First-principles data

wurtzite Al₀.₆₇Sc₀.₃₃N containing 16.7 at.% lanthanum relative to total cations, (0001) film, 0% biaxial strain, one Al₂₄Sc₁₆La₈N₄₈ SQS by r2SCAN+rVV10 (remark: this method missed its lab check) => ordinary component of the high-frequency dielectric tensor, E ⊥ c 5.84, high-frequency dielectric constant parallel to the c axis 5.95
wurtzite GaN co-doped with Ca (8.33% of cation sites) and Hf (8.33% of cation sites), (0001) film, -2% biaxial strain, one Ga₄₀Ca₄Hf₄N₄₈ SQS by r2SCAN+rVV10 (remark: this method missed its lab check) => ordinary component of the high-frequency dielectric tensor, E ⊥ c 5.54, high-frequency dielectric constant parallel to the c axis 5.84
wurtzite GaN co-doped with Mg (8.33% of cation sites) and Nb (4.17% of cation sites), zero pressure, one Ga₄₂Mg₄Nb₂N₄₈ SQS by r2SCAN+rVV10 (remark: this method missed its lab check) => ordinary component of the high-frequency dielectric tensor, E ⊥ c 5.51, high-frequency dielectric constant parallel to the c axis 5.69
wurtzite AlN with Lu on 8.33% of the cation sites, stress-free, one quasi-random Al44Lu4N48 cell by DFT-PBEsol (remark: the same calculation in r2SCAN+rVV10 missed its lab check) => ordinary component of the high-frequency dielectric tensor, E ⊥ c 4.80, high-frequency dielectric constant parallel to the c axis 5.03